DFT results

Calculations on Rb5Li4CuMg2Zn3TeS9 (P1, #1) with r²SCAN+rVV10 yield an average volume per atom of 22 A^3/atom. Calculations on K2GaAlTeSe3 (Cmmm, #65) with HSE06 yield an average volume per atom of 28 A^3/atom. With r²SCAN, we obtain for Y3ScS6 (Ia-3, #206) an average volume per atom of 25 A^3/atom. Calculations on LiZn3S3Cl (Pmn21) with r²SCAN+rVV10 yield an average volume per atom of 20 A^3/atom. Calculations on InGa2Te3 (C2/m) with r²SCAN+rVV10 yield an average volume per atom of 35 A^3/atom. Calculations on BaPd2Si2 (P4/nmm) with r²SCAN yield an average volume per atom of 21 A^3/atom. Calculations on Ba4Sc2Zr2O11 (P4/mmm) with r²SCAN yield an average volume per atom of 15 A^3/atom. Calculations on Ti5WAlSnO (Pmn2_1, #31) with GGA-PBEsol yield an average volume per atom of 15 A^3/atom.